{"formula": "Y2Pt4InAl", "case": "(10-10) film, about 8 Å thick", "xc": "DFT-HSE06", "density of states within about 0.2 eV of the Fermi level [states/eV per atom]": 0.392}
{"formula": "Fe₃Co₂Ni", "sg": "No. 156", "xc": "DFT-HSE06", "remark": "not the ground state; doubtful: the cells may be in different spin or electronic states, so their differences needn't come from the stated change", "density of states within about 0.2 eV of the Fermi level [states/eV per atom]": 0.530, "spin polarisation near the Fermi level [%]": -63.94}
{"formula": "SrScPd₂Al", "sg": "No. 119", "case": "(100) facet, 6.4 Å thick film", "xc": "r2SCAN+D3(BJ)-ATM", "density of states within about 0.2 eV of the Fermi level [states/eV per atom]": 0.692}
{"formula": "NiCu3", "sg": "P-6m2", "xc": "DFT-HSE06", "remark": "doubtful: the run may have ended in a false, metastable or unconverged electronic or spin state", "density of states within about 0.2 eV of the Fermi level [states/eV per atom]": 0.299, "spin polarisation near the Fermi level [%]": -21.56, "largest spin moment on one atom [μB]": 0.667}
{"formula": "CaYAuSn", "sg": "No. 216", "case": "(110) facet, 7.8 Å thick film", "xc": "DFT-HSE06", "remark": "doubtful", "density of states within about 0.2 eV of the Fermi level [states/eV per atom]": 0.167}
{"formula": "Ba2Pt6SiAs", "sg": "R-3m", "xc": "HISS", "density of states within about 0.2 eV of the Fermi level [states/eV per atom]": 0.324}
{"formula": "La8PdSn2", "case": "(001) film, about 13 Å thick (on the ordered crystal's own axes), with Lu for the outermost La", "xc": "rMS-RPBEl", "density of states within about 0.2 eV of the Fermi level [states/eV per atom]": 0.949}
{"formula": "RuCoNi", "sg": "No. 25", "case": "(010) facet, 8.9 Å thick film", "xc": "vdW-DF-cx", "density of states within about 0.2 eV of the Fermi level [states/eV per atom]": 1.498, "spin polarisation near the Fermi level [%]": -29.25, "largest spin moment on one atom [μB]": 1.598}
{"formula": "CaAu₂Si₂", "case": "thin (100)-oriented layer, ~11 Å thick, outermost Au replaced by Ag", "xc": "DFT-r2SCAN", "density of states within about 0.2 eV of the Fermi level [states/eV per atom]": 0.356}
{"formula": "Mg₃YCu₃", "case": "thin (0001)-oriented layer, slab thickness of about 9 Å, surface indexed in the ordered cell", "xc": "HSE12s", "density of states within about 0.2 eV of the Fermi level [states/eV per atom]": 0.491}
{"formula": "ScHf₄Rh₅", "sg": "No. 123", "case": "(101) facet, 6.3 Å thick film", "xc": "DFT-r2SCAN", "density of states within about 0.2 eV of the Fermi level [states/eV per atom]": 0.740}
{"formula": "Sc₃Pd₂Zn₃", "sg": "No. 189", "case": "(10-10) facet, 17.9 Å thick film", "xc": "DFT-HSE06", "density of states within about 0.2 eV of the Fermi level [states/eV per atom]": 0.573}